1. La on Si's site in a stack of amorphous SiO2 between TaN(001) electrodes with 4.0 more O per nm², 9.6 Å from the electrode's outer plane at interface 1, in the amorphous SiO2, at a site bonded to 4 O, 8.0×10¹³ per cm²: r²SCAN (remark: one site in one model; the defect moves or rebonds away from this site) charge state q(EF = EF,electrode) -1 e, Bader electrons gained by the electrode from the defect -0.40, Bader partial charge of La 2.23 e, shortest bond distance from the La atom, to a neighboring O 2.160 Å